DFT results

| Formula | Space group | Case | lab value | Theory | Remark | Result |
|---|---|---|---|---|---|---|
| FeNi2Au | P4/mmm | - | - | r2SCAN meta-GGA | - | formation enthalpy 0.02 eV/atom |
| rhombohedral ZnGeC | R-3m, rhombohedral | - | - | r2SCAN meta-GGA | - | magnetic moment per atom 0.00 μB/atom |
| monoclinic Ba3Sn4Ge2 | C2/m, monoclinic | - | - | r2SCAN meta-GGA | - | crystal density 5.71 g cm⁻³; decomposition energy (negative if stable) 28 meV/atom; cohesive energy (E_coh) 3.64 eV/atom; density of states at the Fermi energy 0.05 per eV per atom |
| CrMoO3 | R-3 | transition: Néel | - | HSE06 fit to orders | - | mean-field T_N from exchange constants fitted to magnetic orderings in HSE06 2266 K; HSE06 Weiss constant from a fit to ordered spin states -1426 K; HSE06 spin-wave bandwidth from exchange constants fitted to magnetic orderings 419 meV; spin-wave velocity vsw from exchange constants fitted to magnetic orders in HSE06 35.5 km s⁻¹ |
| orthorhombic FeP3N6 | Pna2_1, orthorhombic | - | - | r²SCAN+rVV10 | - | crystal density 3.50 g cm⁻³; decomposition energy (negative if stable) -17 meV/atom; cohesive energy (E_coh) 4.86 eV/atom |
| B2 FeCo | Pm-3m, cubic | - | - | r2SCAN meta-GGA | - | modulus of rigidity (G) 119 GPa; elastic modulus 297 GPa |
| orthorhombic SrGaSn5 | Cmc2_1, orthorhombic | - | - | r2SCAN meta-GGA | - | cell volume per atom 31.1 Å3/atom |
| triclinic YRuO4(O2)Cl | P-1, triclinic | - | - | r²SCAN+rVV10 | - | magnetic moment per atom 0.00 μB/atom |
| orthorhombic SrSn | Cmcm, orthorhombic | - | - | r2SCAN meta-GGA | - | magnetic moment per atom 0.00 μB/atom |
| BaPbSn | P2/m | - | - | r²SCAN+rVV10 | - | magnetic moment per atom 0.00 μB/atom |
| tetragonal Ni2Pd2Cu | I4/mmm, tetragonal | double counting: fixed, bands: pbesol, kelvin: 600 | - | PBEsol+DMFT at 600 K with a fixed double counting | - | magnetic-ion contribution to the states at the poorer edge of the DMFT gap (0 if there is no gap or a wide band sets it) 0.00 % |
| Ni7Cu | Fm-3m | u: 6.0, double counting: fixed, bands: pbesol, kelvin: 600 | - | PBEsol+DMFT at 600 K with U = 6 eV and a fixed double counting | - | magnetic-ion contribution to the states at the poorer edge of the DMFT gap (0 if there is no gap or a wide band sets it) 0.00 % |
| monoclinic Al2SeF4 | P2/m, monoclinic | - | - | r²SCAN+rVV10 | - | crystal density 3.33 g cm⁻³; decomposition energy (negative if stable) 45 meV/atom; cohesive energy (E_coh) 5.13 eV/atom |
| orthorhombic TcCo2B | Cmcm, orthorhombic | - | - | r2SCAN meta-GGA | - | formation enthalpy -0.12 eV/atom |
| triclinic Mn2Fe5 (12-1) | P-1, triclinic | - | - | r2SCAN meta-GGA | - | workfunction 4.55 eV |
| triclinic MnF6 | P-1, triclinic | - | - | r²SCAN+U+rVV10 | - | crystal density 3.35 g cm⁻³; decomposition energy (negative if stable) 136 meV/atom |
| rhombohedral Ba2PI | R-3m, rhombohedral | - | density = 4.48 g/cm³ (anti-α-NaFeO2 type) | r2SCAN meta-GGA | - | crystal density 4.40 g cm⁻³; decomposition energy (negative if stable) -89 meV/atom; cohesive energy (E_coh) 3.89 eV/atom |
| monoclinic MgMoO3 | Cc, monoclinic | - | - | r²SCAN+U | - | K0 189 GPa |
| triclinic In9C20F18 | P1, triclinic | - | - | r²SCAN+rVV10 | - | formation enthalpy -1.42 eV/atom |
| wurtzite-derived Zn2PN3 | - | - | - | r2SCAN meta-GGA | - | formation enthalpy -0.55 eV/atom |
| monoclinic CdTi2Se4 | C2/m, monoclinic | - | - | r2SCAN meta-GGA | - | K0 53 GPa |
| cubic CuGa3O6 | Ia-3, cubic | - | - | r2SCAN meta-GGA | - | magnetic moment per atom 0.00 μB/atom |
| monoclinic GeTcO4 | P2/c, monoclinic | - | - | HSE06 hybrid DFT | - | theoretical minimum direct band gap 2.90 eV |
| trigonal NaSr2CdSnBi (01-12) | P3m1, trigonal | - | - | r²SCAN+rVV10 | may be polar | E_surf 0.69 J/m² |